DFT results

When the H-N pair (H<sub>i</sub>–N<sub>i</sub>) in monoclinic hafnia (most favourable atomic arrangement for each defect charge) is calculated with DD-r2SCAN (remark: the pair may not be bound; the supercell may bias an open shell's anisotropy; not checked against measurements), the strain derivative of the defect formation energy, dE_f/dε, for biaxial tension in the (001) plane, q = +3, E<sub>F</sub> at the VBM is -113 meV/% and the ∂E<sub>form</sub>/∂ε for [100] uniaxial loading with free lateral relaxation, tensile strain positive, charge +3, Fermi energy at the VBM is 26 meV/%. When the vacancy-H pair (V<sub>O</sub>–H<sub>i</sub>) in hexagonal lanthana (P-3m1) (most favourable atomic arrangement for each defect charge) is calculated with HSE06 (remark: the spin is unsure; the supercell may bias an open shell's anisotropy; not checked against measurements), the strain derivative of the defect formation energy, dE_f/dε, for biaxial tension in the (001) plane, q = -2, E<sub>F</sub> at the VBM is -117 meV/% and the ∂E<sub>form</sub>/∂ε for [100] uniaxial loading with free lateral relaxation, tensile strain positive, charge -2, Fermi energy at the VBM is -20 meV/%. When Mn on Si's site in β-Si3N4 (P63/m) (in its lowest form at each charge) is calculated with HSE06 (remark: the supercell may bias an open shell's anisotropy; not checked against measurements), the biaxial strain coefficient of the formation energy, (001) plane, tensile strain positive, charge state q = 0 is -22 meV/%, the rate of change of the formation energy with uniaxial-stress tensile strain along [100], q = 0, lowest value over orientations is -17 meV/% and the strain derivative of the defect formation energy for uniaxial stress along [100] (tensile strain positive), charge state 0, maximum over defect orientations is 0 meV/%. When a Ta atom occupying an Al lattice site (Ta<sub>Al</sub>) in α-aluminum oxide (most favourable atomic arrangement for each defect charge) is calculated with r²SCAN (remark: the supercell may bias an open shell's anisotropy; not checked against measurements), the biaxial strain coefficient of the formation energy, (001) plane, tensile strain positive, charge state q = 0 is -289 meV/% and the strain derivative of the defect formation energy under uniaxial tension along [100], charge state 0 is -102 meV/%. When the F-F pair (F<sub>O</sub>–F<sub>i</sub>) in monoclinic zirconium dioxide (P2<sub>1</sub>/c) (most favourable atomic arrangement for each defect charge) is calculated with DD-r2SCAN (remark: the supercell may bias an open shell's anisotropy; not checked against measurements), the strain derivative of the defect formation energy, dE_f/dε, for biaxial tension in the (001) plane, q = +1, E<sub>F</sub> at the VBM is 52 meV/% and the ∂E<sub>form</sub>/∂ε for [100] uniaxial loading with free lateral relaxation, tensile strain positive, charge +1, Fermi energy at the VBM is 28 meV/%. We ran HSE06 on Co on Hf's site in HfZrO4 (Pc) (an ordered alloy, in its lowest form at each charge) (remark: the supercell may bias an open shell's anisotropy; not checked against measurements) and found that its strain derivative of the defect formation energy, dE_f/dε, for biaxial tension in the (001) plane, q = -2, E<sub>F</sub> at the VBM is -25 meV/% and its ∂E<sub>form</sub>/∂ε for [100] uniaxial loading with free lateral relaxation, tensile strain positive, charge -2, Fermi energy at the VBM is 32 meV/%. When interstitial Fe (Fe<sub>i</sub>) in α-quartz silica (most favourable atomic arrangement for each defect charge) is calculated with HSE06 (remark: the supercell may bias an open shell's anisotropy; not checked against measurements), the strain derivative of the defect formation energy, dE_f/dε, for biaxial tension in the (001) plane, q = +2, E<sub>F</sub> at the VBM is -36 meV/%, the strain derivative of the defect formation energy for uniaxial stress along [100] (tensile strain positive), charge state +2, E<sub>F</sub> at the VBM, minimum over defect orientations is -32 meV/% and the upper limit over orientations of the formation energy vs. tensile strain slope, uniaxial stress along [100], charge +2, Fermi energy at the valence band edge is 11 meV/%. When a Co atom occupying a Ti lattice site (Co<sub>Ti</sub>) in anatase titanium dioxide (I4<sub>1</sub>/amd) (most favourable atomic arrangement for each defect charge) is calculated with r²SCAN (remark: the supercell may bias an open shell's anisotropy; not checked against measurements), the strain derivative of the defect formation energy, dE_f/dε, for biaxial tension in the (001) plane, q = -1, E<sub>F</sub> at the VBM is -50 meV/%, the strain derivative of the defect formation energy for uniaxial stress along [100] (tensile strain positive), charge state -1, E<sub>F</sub> at the VBM, minimum over defect orientations is -36 meV/% and the upper limit over orientations of the formation energy vs. tensile strain slope, uniaxial stress along [100], charge -1, Fermi energy at the valence band edge is -4 meV/%. When the C-C pair (C<sub>O</sub>–C<sub>O</sub>) in monoclinic gallium(III) oxide (most favourable atomic arrangement for each defect charge) is calculated with HSE06 (remark: the supercell may bias an open shell's anisotropy; not checked against measurements), the strain derivative of the defect formation energy, dE_f/dε, for biaxial tension in the (001) plane, q = -1, E<sub>F</sub> at the VBM is -245 meV/% and the ∂E<sub>form</sub>/∂ε for [100] uniaxial loading with free lateral relaxation, tensile strain positive, charge -1, Fermi energy at the VBM is -94 meV/%. When the vacancy-vacancy pair (V<sub>O</sub>–V<sub>Sc</sub>) in cubic scandia (most favourable atomic arrangement for each defect charge) is calculated with r²SCAN (remark: the supercell may bias an open shell's anisotropy; not checked against measurements), the minimum dE_f/dε over defect orientations for biaxial tensile strain in the (001) plane, q = -2, E<sub>F</sub> at the VBM is -95 meV/%, the (dE_f/dε_∥)_max over orientations, (001) biaxial strain, tension positive, q = -2, E<sub>F</sub> = E<sub>VBM</sub> is -58 meV/%, the strain derivative of the defect formation energy for uniaxial stress along [110] (tensile strain positive), charge state -2, E<sub>F</sub> at the VBM, minimum over defect orientations is -59 meV/% and the upper limit over orientations of the formation energy vs. tensile strain slope, uniaxial stress along [110], charge -2, Fermi energy at the valence band edge is 4 meV/%. When the N-vacancy pair (N<sub>O</sub>–V<sub>O</sub>) in rutile tin dioxide (most favourable atomic arrangement for each defect charge) is calculated with DD-r2SCAN (remark: the supercell may bias an open shell's anisotropy; not checked against measurements), the strain derivative of the defect formation energy, dE_f/dε, for biaxial tension in the (001) plane, q = +2, E<sub>F</sub> at the VBM is -2 meV/% and the ∂E<sub>form</sub>/∂ε for [100] uniaxial loading with free lateral relaxation, tensile strain positive, charge +2, Fermi energy at the VBM is 0 meV/%. We ran DD-r2SCAN on a Ti atom occupying a Hf lattice site (Ti<sub>Hf</sub>) in tetragonal HfSiO<sub>4</sub> (hafnium silicate) (I4<sub>1</sub>/amd) (most favourable atomic arrangement for each defect charge) (remark: the supercell may bias an open shell's anisotropy; not checked against measurements) and found that its strain derivative of the defect formation energy, dE_f/dε, for biaxial tension in the (001) plane, q = -1, E<sub>F</sub> at the VBM is 17 meV/% and its ∂E<sub>form</sub>/∂ε for [100] uniaxial loading with free lateral relaxation, tensile strain positive, charge -1, Fermi energy at the VBM is 8 meV/%. When Ni on Y's site in cubic Y2O3 (Ia-3) (in its lowest form at each charge) is calculated with r²SCAN (remark: the supercell may bias an open shell's anisotropy; not checked against measurements), the lower bound over defect orientations of the formation energy change per unit tensile biaxial strain in the (001) plane, defect charge 0 is 84 meV/%, the upper bound over defect orientations of the formation energy change per unit tensile biaxial strain in the (001) plane, defect charge 0 is 151 meV/%, the rate of change of the formation energy with uniaxial-stress tensile strain along [110], q = 0, lowest value over orientations is 15 meV/% and the strain derivative of the defect formation energy for uniaxial stress along [110] (tensile strain positive), charge state 0, maximum over defect orientations is 106 meV/%. We ran DD-r2SCAN on Ir on In's site in bixbyite In2O3 (Ia-3) (in its lowest form at each charge) (remark: the supercell may bias an open shell's anisotropy; not checked against measurements) and found that its minimum dE_f/dε over defect orientations for biaxial tensile strain in the (001) plane, q = +2, E<sub>F</sub> at the VBM is 9 meV/%, its (dE_f/dε_∥)_max over orientations, (001) biaxial strain, tension positive, q = +2, E<sub>F</sub> = E<sub>VBM</sub> is 54 meV/%, its strain derivative of the defect formation energy for uniaxial stress along [110] (tensile strain positive), charge state +2, E<sub>F</sub> at the VBM, minimum over defect orientations is -4 meV/% and its upper limit over orientations of the formation energy vs. tensile strain slope, uniaxial stress along [110], charge +2, Fermi energy at the valence band edge is 36 meV/%. When the vacancy-vacancy pair (V<sub>Ge</sub>–V<sub>O</sub>) in rutile germania (P4<sub>2</sub>/mnm) (most favourable atomic arrangement for each defect charge) is calculated with HSE06 (remark: the supercell may bias an open shell's anisotropy; not checked against measurements), the strain derivative of the defect formation energy, dE_f/dε, for biaxial tension in the (001) plane, q = -1, E<sub>F</sub> at the VBM is -193 meV/%, the strain derivative of the defect formation energy for uniaxial stress along [100] (tensile strain positive), charge state -1, E<sub>F</sub> at the VBM, minimum over defect orientations is -62 meV/% and the upper limit over orientations of the formation energy vs. tensile strain slope, uniaxial stress along [100], charge -1, Fermi energy at the valence band edge is -44 meV/%. When the W-vacancy pair (W<sub>In</sub>–V<sub>Zn</sub>) in monoclinic InGaZnO<sub>4</sub> (IGZO) (P2/m) (cations ordered, energetically most favourable configuration at each charge) is calculated with HSEsol (remark: the supercell may bias an open shell's anisotropy; not checked against measurements), the biaxial strain coefficient of the formation energy, (001) plane, tensile strain positive, charge state q = 0 is -4 meV/% and the strain derivative of the defect formation energy under uniaxial tension along [100], charge state 0 is -33 meV/%. When a native O interstitial (O<sub>i</sub>) in MgO (magnesium oxide) (most favourable atomic arrangement for each defect charge) is calculated with HSE06 (remark: the supercell may bias an open shell's anisotropy; not checked against measurements), the minimum dE_f/dε over defect orientations for biaxial tensile strain in the (001) plane, q = +1, E<sub>F</sub> at the VBM is -220 meV/%, the (dE_f/dε_∥)_max over orientations, (001) biaxial strain, tension positive, q = +1, E<sub>F</sub> = E<sub>VBM</sub> is -177 meV/%, the strain derivative of the defect formation energy for uniaxial stress along [110] (tensile strain positive), charge state +1, E<sub>F</sub> at the VBM, minimum over defect orientations is -117 meV/% and the upper limit over orientations of the formation energy vs. tensile strain slope, uniaxial stress along [110], charge +1, Fermi energy at the valence band edge is -63 meV/%. When the vacancy-vacancy pair (V<sub>Ca</sub>–V<sub>F</sub>) in cubic calcium fluoride (most favourable atomic arrangement for each defect charge) is calculated with DD-r2SCAN (remark: the supercell may bias an open shell's anisotropy; not checked against measurements), the strain derivative of the defect formation energy, dE_f/dε, for biaxial tension in the (001) plane, q = -2, E<sub>F</sub> at the VBM is -152 meV/%, the strain derivative of the defect formation energy for uniaxial stress along [110] (tensile strain positive), charge state -2, E<sub>F</sub> at the VBM, minimum over defect orientations is -45 meV/% and the upper limit over orientations of the formation energy vs. tensile strain slope, uniaxial stress along [110], charge -2, Fermi energy at the valence band edge is -40 meV/%.